Simulation summary

attack of HF(aq) that breaks the Si–N bond of Si(NH2)2F-NHSiH3 (a cluster representing silicon nitride), 1 further explicit water, etchant at 1 mol/L, associative path | DLPNO-CCSD(T)/CBS//B3LYP-D4 plus ωB97M-V/SMD solvation (remark: this method missed its lab check) | Gibbs energy of the product complex relative to the separated reactants (25 °C): -80.1 kJ/mol
the aqueous cleavage of the Si-O bond of Si(OH)3-OB(OH)2 (a cluster model of borosilicate glass) by water (helped by H3PO4), 3 further explicit waters, etchant at 1 mol/L, associative path | ωB97M-V/SMD//B3LYP-D4 (remark: this method missed its lab check) | Gibbs energy of the product complex relative to the separated reactants (25 °C): 30.0 kJ/mol
Hf–O bond-breaking reaction between HF2⁻ and HfF3-OSi(OH)3 (hafnium silicate in the cluster approximation) under aqueous conditions, extra explicit waters: 3, etchant: 1 M, path: new group binds to the metal first | LC-ωPBE-D3(BJ)/SMD//B3LYP-D4 (remark: this method missed its lab check; includes the metal's uptake of water; the metal may hold too few waters; forms with a further bridge, which can be much lower, were left out) | Gibbs energy of the product complex relative to the separated reactants (25 °C): -133.6 kJ/mol
SiF3-NHSiH3 + 2 HF reaction in water (Si–N cleavage, silicon nitride cluster model), reactants plus 3 explicit H2O, preformed etchant complex conc. 1 M, associative mechanism | ωB97M-V/SMD//B3LYP-D4 (remark: this method missed its lab check) | Gibbs energy of the product complex relative to the separated reactants (25 °C): -74.3 kJ/mol
the aqueous cleavage of the Ge-Si bond of Ge(SiH3)(OH)2-SiH3 (a cluster model of SiGe) by HF2⁻, 3 further explicit waters, etchant at 1 mol/L, associative path | ωB97M-V/SMD//B3LYP-D4 (remark: this method missed its lab check) | Gibbs energy of the product complex relative to the separated reactants (25 °C): -30.6 kJ/mol
aqueous cleavage of the Si-O bond of Si(OSiH3)(OH)2-OSiH3 (a cluster model of SiO2) by water (helped by NH4⁺), extra explicit waters: 3, etchant: 1 M, mechanism: associative | PBE0-D3(BJ)/SMD//B3LYP-D4 (remark: this method missed its lab check) | Gibbs energy of the product complex relative to the separated reactants (25 °C): 28.2 kJ/mol
aqueous oxidation of the Si-As bond of Si(OH)3-AsH2 (a cluster model of arsenic-doped silicon) by peracetic acid, 3 extra explicit H2O, [etchant] = 1 M, multistep oxidation pathway | PBE0-D3(BJ)/SMD//B3LYP-D4 (remark: this method missed its lab check) | Gibbs energy of the product complex relative to the separated reactants (25 °C): -373.1 kJ/mol
the aqueous cleavage of the Ge-O bond of GeCl3-OGeH3 (a cluster model of GeO2) by HF, 3 further explicit waters, etchant at 1 mol/L, associative path | PBE0-D3(BJ)/SMD//B3LYP-D4 (remark: this method missed its lab check) | Gibbs energy of the product complex relative to the separated reactants (25 °C): 18.6 kJ/mol
the aqueous cleavage of the Si-Si bond of Si(OH)3-SiH3 (a cluster model of silicon) by water (helped by NH3), 3 further explicit waters, etchant at 1 mol/L, associative path | LC-ωPBE-D3(BJ)/SMD//B3LYP-D4 (remark: this method missed its lab check) | Gibbs energy of the product complex relative to the separated reactants (25 °C): -84.6 kJ/mol
wet-etch step in which HF in water breaks the Si-Ge bond of the SiGe cluster model SiH2F-GeH3, extra explicit waters: 3, etchant: 1 M, mechanism: associative | DLPNO-CCSD(T)/CBS//B3LYP-D4 plus ωB97M-V/SMD solvation (remark: this method missed its lab check) | Gibbs energy of the product complex relative to the separated reactants (25 °C): -73.4 kJ/mol
the aqueous cleavage of the Si-Si bond of SiF2-Si on an edge of a ten-atom cage cut from silicon and capped with H, as on a (100) face (a cluster model of silicon) by water, 3 further explicit waters, in pure water, associative path | r2SCAN-D4/SMD//B3LYP-D4 (remark: this method missed its lab check) | Gibbs energy of the product complex relative to the separated reactants (25 °C): -77.4 kJ/mol
the aqueous cleavage of the Si-Si bond of SiH3-SiH3 (a cluster model of silicon) by water (helped by NH3), 3 further explicit waters, etchant at 1 mol/L, associative path | PBE0-D3(BJ)/SMD//B3LYP-D4 (remark: this method missed its lab check) | Gibbs energy of the product complex relative to the separated reactants (25 °C): -38.8 kJ/mol
cleavage of the Si–H bond in the Si(SiH3)(OH)2–H cluster model of silicon by F⁻ in aqueous solution, extra explicit waters: 3, etchant: 1 M, mechanism: associative | ωB97M-V/C-PCM//B3LYP-D4 (remark: this method missed its lab check) | Gibbs energy of the product complex relative to the separated reactants (25 °C): -70.6 kJ/mol
Si-N bond breaking in silicon nitride (modeled by the cluster Si(NH2)3-NHSiH3) by H2O with assistance from F⁻ in aqueous solution, extra explicit waters: 3, etchant: 1 M, mechanism: associative | PBE0-D3(BJ)/SMD//B3LYP-D4 (remark: this method missed its lab check) | Gibbs energy of the product complex relative to the separated reactants (25 °C): -17.6 kJ/mol
wet-etch step in which HCl in water breaks the Nb-O bond of the Nb2O5 cluster model NbO(OH)2-ONbO(OH)2, 3 extra explicit H2O, [preassociated etchant] = 1 M, via initial coordination of the entering group to the metal | PBE0-D3(BJ)/SMD//B3LYP-D4 (remark: this method missed its lab check; includes the metal's uptake of water; the metal may hold too few waters; forms with a further bridge, which can be much lower, were left out) | Gibbs energy of the product complex relative to the separated reactants (25 °C): 2.9 kJ/mol
Si–N bond cleavage by HF together with H3O⁺ in the silicon nitride cluster model SiF3-NHSiH3 in aqueous solution, reactants plus 3 explicit H2O, preformed etchant complex conc. 1 M, associative mechanism | ωB97M-V/SMD//B3LYP-D4 (remark: this method missed its lab check; a structure keeps a stray imaginary mode) | Gibbs energy of the product complex relative to the separated reactants (25 °C): -73.4 kJ/mol
cleavage of the Ti–O bond by aqueous F⁻ in the TiF3-OTi(OH)3 cluster model of TiO2, extra explicit waters: 3, etchant: 1 M, path: new group binds to the metal first | ωB97M-V/C-PCM//B3LYP-D4 (remark: this method missed its lab check; includes the metal's uptake of water; the metal may hold too few waters; forms with a further bridge, which can be much lower, were left out) | Gibbs energy of the product complex relative to the separated reactants (25 °C): -47.8 kJ/mol
wet-etch step in which HBr in water breaks the Al-Sb bond of the AlSb cluster model Al(OH)2(H2O)-SbH2, 3 extra explicit H2O, [preassociated etchant] = 1 M, via initial coordination of the entering group to the metal | LC-ωPBE-D3(BJ)/SMD//B3LYP-D4 (remark: this method missed its lab check; includes the metal's uptake of water; the metal may hold too few waters) | Gibbs energy of the product complex relative to the separated reactants (25 °C): -72.6 kJ/mol
aqueous-phase Si–O bond scission by H2O in the SiF3–OB(OH)2 cluster model of borosilicate glass, microsolvated by 3 additional waters, in pure water, associative channel | LC-ωPBE-D3(BJ)/SMD//B3LYP-D4 (remark: this method missed its lab check) | Gibbs energy of the product complex relative to the separated reactants (25 °C): -2.4 kJ/mol
the aqueous cleavage of the In-N bond of [In(OH)3-NH2]⁻ (a cluster model of InN in an alkali) by HF2⁻, 3 further explicit waters, etchant at 1 mol/L, a path on which the metal first binds the new group | PBE0-D3(BJ)/SMD//B3LYP-D4 (remark: this method missed its lab check; continuum solvation is poor at so high a charge; includes the metal's uptake of water; the metal may hold too few waters) | Gibbs energy of the product complex relative to the separated reactants (25 °C): -51.2 kJ/mol
cleavage of the Si–N bond in the silicon nitride model cluster Si(NH2)2(OH)-NHSiH3 by aqueous OH⁻ in the presence of N(CH3)4⁺, reactants plus 3 explicit H2O, preformed etchant complex conc. 1 M, associative mechanism | r2SCAN-D4/SMD//B3LYP-D4 (remark: this method missed its lab check) | Gibbs energy of the product complex relative to the separated reactants (25 °C): -36.9 kJ/mol
the aqueous cleavage of the W-O bond of WO2(OH)-OWO2OH (a cluster model of WO3) by F⁻, 3 further explicit waters, etchant at 1 mol/L, a path on which the metal first binds the new group | DLPNO-CCSD(T)/CBS//B3LYP-D4 plus ωB97M-V/SMD solvation (remark: this method missed its lab check; includes the metal's uptake of water; the metal may hold too few waters; forms with a further bridge, which can be much lower, were left out) | Gibbs energy of the product complex relative to the separated reactants (25 °C): -24.2 kJ/mol
Si–O bond-breaking reaction with two HF in aqueous etching of SiO2, modeled by the Si(OSiH3)2F-OSiH3 cluster, reactants plus 3 explicit H2O, preformed etchant complex conc. 1 M, associative mechanism | PBE0-D3(BJ)/SMD//B3LYP-D4 (remark: this method missed its lab check) | Gibbs energy of the product complex relative to the separated reactants (25 °C): 29.6 kJ/mol
Si–Si bond cleavage by water in the presence of aqueous F⁻ in the Si model cluster Si(OH)3-SiH3, extra explicit waters: 3, etchant: 1 M, mechanism: associative | DLPNO-CCSD(T)/CBS//B3LYP-D4 plus ωB97M-V/SMD solvation (remark: this method missed its lab check) | Gibbs energy of the product complex relative to the separated reactants (25 °C): -98.4 kJ/mol
aqueous cleavage of the Ti-N bond of Ti(OH)3-NHTi(OH)3 (a cluster model of the oxidised surface of a nitride of Ti) by HF2⁻ with NH4⁺, 3 extra explicit H2O, [preassociated etchant] = 1 M, via initial coordination of the entering group to the metal | ωB97M-V/SMD//B3LYP-D4 (remark: this method missed its lab check; includes the metal's uptake of water; the metal may hold too few waters; forms with a further bridge, which can be much lower, were left out) | Gibbs energy of the product complex relative to the separated reactants (25 °C): -108.5 kJ/mol
splitting of the SiH-Si surface dimer at its Si-Si bond by OH⁻ dissolved in water, on a nine-atom Si(100) cage with added H termination that models silicon, extra explicit waters: 3, etchant: 1 M, mechanism: associative | r2SCAN-D4/SMD//B3LYP-D4 (remark: this method missed its lab check) | Gibbs energy of the product complex relative to the separated reactants (25 °C): -62.3 kJ/mol
aqueous cleavage of the Si-O bond of Si(OH)2(O⁻)-OSiH3 (a cluster model of SiO2 in an alkali) by water (helped by H3PO4), extra explicit waters: 3, etchant: 1 M, mechanism: associative | ωB97M-V/SMD//B3LYP-D4 (remark: this method missed its lab check) | Gibbs energy of the product complex relative to the separated reactants (25 °C): -39.9 kJ/mol
wet-etch step in which HF in water breaks the Ga-As bond of the GaAs cluster model Ga(OH)2(H2O)-AsH2, extra explicit waters: 3, etchant: 1 M, path: new group binds to the metal first | DLPNO-CCSD(T)/CBS//B3LYP-D4 plus ωB97M-V/SMD solvation (remark: this method missed its lab check; includes the metal's uptake of water; the metal may hold too few waters) | Gibbs energy of the product complex relative to the separated reactants (25 °C): -5.3 kJ/mol
wet-etch step in which HF in water breaks the Si-O bond of the SiO2 cluster model Si(OSiH3)3-OH, extra explicit waters: 3, etchant: 1 M, mechanism: associative | DLPNO-CCSD(T)/CBS//B3LYP-D4 plus ωB97M-V/SMD solvation (remark: this method missed its lab check) | Gibbs energy of the product complex relative to the separated reactants (25 °C): 13.6 kJ/mol
breaking of the Al-O bond in a cluster model of Al2O3, AlF2(H2O)-OAl(OH)2(H2O), on reaction with HF2⁻ in the aqueous phase, extra explicit waters: 3, etchant: 1 M, path: new group binds to the metal first | r2SCAN-D4/SMD//B3LYP-D4 (remark: this method missed its lab check; includes the metal's uptake of water; the metal may hold too few waters; forms with a further bridge, which can be much lower, were left out) | Gibbs energy of the product complex relative to the separated reactants (25 °C): -62.7 kJ/mol
HF2⁻-mediated cleavage of the Si-O bond of Si(OH)3-OH in water, extra explicit waters: 3, etchant: 1 M, mechanism: associative | r2SCAN-D4/SMD//B3LYP-D4 (remark: this method missed its lab check) | Gibbs energy of the product complex relative to the separated reactants (25 °C): -11.9 kJ/mol
the aqueous cleavage of the Si-Si bond of Si(SiH3)(OH)2-SiH3 (a cluster model of silicon) by F⁻, 3 further explicit waters, etchant at 1 mol/L, associative path | ωB97M-V/SMD//B3LYP-D4 (remark: this method missed its lab check) | Gibbs energy of the product complex relative to the separated reactants (25 °C): -89.3 kJ/mol